DFT results

LDA run on Ga2TeSe (P3m1), neutral Ga-on-Te antisite (site 1 of 2), 32-atom cell (remark: doubtful: the moment doesn't fit the electron count, so bands are partly filled on this k-mesh) finished: net spin magnetisation per cell = 0.622 μB, max. atomic spin moment m_s = 0.109 μB
PBE+D3(BJ) run on ordered InSe0.75S0.25 (P3m1), Ge at the In position (site 1 of 4), on 1 of 16 sublattice sites (remark: doubtful: the moment doesn't fit the electron count, so bands are partly filled on this k-mesh) finished: net spin magnetisation per cell = 0.667 μB, max. atomic spin moment m_s = 0.089 μB
LDA run on GeSi3O8 (C2/m), N substituting for O (site 2 of 3), 6.25% N finished: net spin magnetisation per cell = 1 μB, max. atomic spin moment m_s = 0.843 μB
r²SCAN run on KLaTi2O6 (P4/mmm), Hf substituting for La, 1 in 4 (remark: doubtful) finished: net spin magnetisation per cell = 0.330 μB, max. atomic spin moment m_s = 0.040 μB
PBE+U run on α-PbO2-type titanium dioxide, N at the O position, on 1 of 16 sublattice sites finished: net spin magnetisation per cell = 1 μB, max. atomic spin moment m_s = 0.768 μB
r²SCAN run on zinc-blende gallium antimonide (F-43m), neutral Sb on the Ga site, supercell size: 32 atoms (remark: doubtful: the moment doesn't fit the electron count, so bands are partly filled on this k-mesh) finished: net spin magnetisation per cell = 0.976 μB, max. atomic spin moment m_s = 0.064 μB
PBE run on Zn5S4Se (R3m), Li substituting for Zn (site 2 of 5), 20% Li (remark: doubtful) finished: net spin magnetisation per cell = 0.102 μB, max. atomic spin moment m_s = 0.071 μB
LDA run on ordered Hf0.25Zr0.75O2 (Amm2), neutral Zr monovacancy (site 2 of 2), supercell size: 24 atoms finished: net spin magnetisation per cell = 4 μB, max. atomic spin moment m_s = 0.605 μB